We ran r2SCAN meta-GGA on hexagonal Zr$_4$AlC$_2$As (P-6m2) (in the Zr$_4$SnC$_2$As lattice) and found that its mean distance to the nearest neighbour is 2.488 Å and its mean distance from the Al site to its 12 nearest neighbours is 3.252 Å.